Within PBEsol, a neutral Nb monovacancy (V$_{Nb}$) in CNb (space group I4/mmm) (under -0.8% of biaxial strain in the (001) plane, 32-atom cell, Nb-rich) is found to have a ΔE$_f$ of 5.08 eV. A neutral W monovacancy (V$_{W}$) (next to 2 Se and 4 Te) in MoSe$_3$TeW (space group Imm2) (24-atom cell, from the pure elements) was studied in MACE-MPA-0+D3(BJ) (machine-learned potential), where its ΔE$_f$ equals 1.72 eV. Within SevenNet-0 (machine-learned potential), a neutral S vacancy in ZnS (space group I-4m2) (under -1% of biaxial strain in the (001) plane, 32-atom cell, S-rich) is found to have a ΔE$_f$ of 4.00 eV. A neutral Si-on-Ti antisite defect (Si$_{Ti}$) in N$_2$OSiTi (space group P1) (30-atom cell, from the pure elements) was studied in MACE-MPA-0 (machine-learned potential), where its ΔE$_f$ equals 0.39 eV. A neutral B interstitial (B$_{i}$) in α-Co$_2$Si (24-atom cell, Si-rich) was studied in MACE-MPA-0 (machine-learned potential), where its ΔE$_f$ equals 1.45 eV. Within revTPSS, a neutral In-on-As antisite defect (In$_{As}$) in AlAsInSb (space group R3m) (28-atom cell, from the pure elements) (remark: doubtful: it includes the strain energy of another functional's geometry) is found to have a ΔE$_f$ of 1.04 eV. A neutral Mg monovacancy (V$_{Mg}$) in Al$_2$MgS$_4$ (space group Fd$\bar{3}$m) (28-atom cell, from the pure elements) was studied in r2SCAN, where its ΔE$_f$ equals 5.62 eV. Within SevenNet-l3i5 (machine-learned potential), a neutral Si monovacancy (V$_{Si}$) (4-fold site) in ordered Ge$_{0.5}$Si$_{2.5}$N$_4$ (space group R$\bar{3}$m) (28-atom cell, from the pure elements) is found to have a ΔE$_f$ of 9.75 eV. Within PBE, a neutral As monovacancy (V$_{As}$) (site 2 of 2) in As$_2$Ga$_4$PSb (space group Pmm2) (32-atom cell, from the pure elements) (remark: doubtful: it includes the strain energy of another functional's geometry) is found to have a ΔE$_f$ of 2.43 eV. A neutral Ga monovacancy (V$_{Ga}$) (site 2 of 2) in GaLu$_3$O$_6$ (space group R$\bar{3}$) (40-atom cell, from the pure elements) was studied in r2SCAN, where its ΔE$_f$ equals 9.89 eV. Within r2SCAN, a neutral O monovacancy (V$_{O}$) (site 5 of 5) in Ba$_2$Hg$_3$O$_{14}$Pd$_7$ (space group C2/m) (26-atom cell, from the pure elements) is found to have a ΔE$_f$ of 1.91 eV. Within PBEsol, a neutral Cd-on-Zn antisite defect (Cd$_{Zn}$) in ordered Cd$_{0.5}$Zn$_{0.5}$Te (space group P3m1) (36-atom cell, from the pure elements) (remark: doubtful) is found to have a ΔE$_f$ of -0.02 eV. A neutral Ge monovacancy (V$_{Ge}$) (site 2 of 3) in CGe$_5$ (space group I$\bar{4}$m2) (30-atom cell, Ge-rich) was studied in PW91 (remark: doubtful: it includes the strain energy of another functional's geometry), where its ΔE$_f$ equals -0.27 eV. A neutral Ta self-interstitial (Ta$_{i}$) in STaTe (space group I$\bar{4}$m2) (24-atom cell, from the pure elements) was studied in SevenNet-0 (machine-learned potential), where its ΔE$_f$ equals -0.30 eV. Within PBE, a neutral Ni monovacancy (V$_{Ni}$) in Al$_3$Co$_2$Ni (space group P$\bar{3}$m1) (36-atom cell, from the pure elements) is found to have a ΔE$_f$ of 1.27 eV. A neutral Al vacancy in GaAlP2 (space group R3m) (28-atom cell, from the pure elements) was studied in LDA (remark: doubtful: it includes the strain energy of another functional's geometry), where its ΔE$_f$ equals 3.24 eV.